First-principles data

compound & space group & experiment & theory & B$_{0}$ [GPa] \\
\hline
SrCaW$_{2}$O$_{8}$ & No. 82 & - & SevenNet-l3i5 (machine-learned potential) & 65 \\
rock-salt NaCl & Fm-3m & bulk modulus 24 GPa (rock salt) & PET-OMat-S (machine-learned potential) & 24 \\
Sr4TeS3 & Pm-3m & - & MACE-MPA-0 (machine-learned potential) & 43 \\
SnGeO4 & Immm & - & DFT (PBE) & 179 \\
Ga$_{3}$AlAs$_{3}$Sb & No. 25 & - & DFT (PBEsol) & 65 \\
AlIn$_{3}$Ga$_{2}$P$_{2}$Sb$_{4}$ & No. 5 & - & DFT (PBEsol) & 54 \\
MnFe2Co & P3m1 & - & MEAM (force field) & 176 \\
ordered Hf$_{0.875}$Zr$_{0.125}$C & No. 12 & - & PET-OMat-S (machine-learned potential) & 232 \\
bcc Co & - & Co (hexagonal, P63/mmc): bulk modulus 182.4 GPa (single crystal, 293 K, adiabatic, from single-crystal elastic constants, Voigt average) & r2SCAN meta-GGA & 206 \\
Zn$_{5}$HgS$_{4}$Se$_{2}$ & No. 8 & - & Stillinger-Weber (force field) & 78 \\
Sc$_{3}$AlIn$_{2}$N$_{6}$ & No. 12 & - & MACE-MPA-0 (machine-learned potential) & 193 \\
Y$_{2}$Sc$_{5}$InN$_{8}$ & No. 21 & - & SevenNet-0 (machine-learned potential) & 190 \\